{"compound": "AlGa3SbAs3", "space_group": "Pm", "method": "GGA-PBEsol", "volume [Å³ per atom]": 24.1}